DFT results

## titanium selenide Ti2Se3 [#11], neutral Ti_i, supercell of 30 atoms
HSE06 results
D(E) averaged from about 0.4 eV below to about 0.4 eV above EF: 0.416 states/eV per atom

## Ru-Co-Pt-Al compound Ru2CoPtAl4 [#65]
r2SCAN results
D(E) averaged from about 0.4 eV below to about 0.4 eV above EF: 0.382 states/eV per atom
spin polarization near the Fermi level: -3.47 %
maximum spin magnetic moment on a single atom: 0.897 μ_B

## indium aluminum arsenide In5AlAs6 [#2], neutral v_In (site 1 of 3), supercell of 36 atoms
r2SCAN results
D(E) averaged from about 0.4 eV below to about 0.4 eV above EF: 0.353 states/eV per atom

## HfZr3Mo4Si4 [Pm]
HSE06 results
D(E) averaged from about 0.4 eV below to about 0.4 eV above EF: 0.344 states/eV per atom

## D024 TiPt3 [P63/mmc], Au substituting for Pt (site 1 of 2), 8.33% Au
r2SCAN results
D(E) averaged from about 0.4 eV below to about 0.4 eV above EF: 0.555 states/eV per atom

## Ti-Pt-Al compound TiPtAl [#194]
HSE06 results
D(E) averaged from about 0.4 eV below to about 0.4 eV above EF: 0.484 states/eV per atom

## Mo-Cu-Al compound MoCuAl2 [#65], neutral v_Al, supercell of 32 atoms
r2SCAN results
D(E) averaged from about 0.4 eV below to about 0.4 eV above EF: 0.410 states/eV per atom

## hafnium tantalum niobium carbide HfTa2NbC4 [#25], Ti_Ta (site 2 of 2), 1 out of 8
PBEsol results
D(E) averaged from about 0.4 eV below to about 0.4 eV above EF: 0.311 states/eV per atom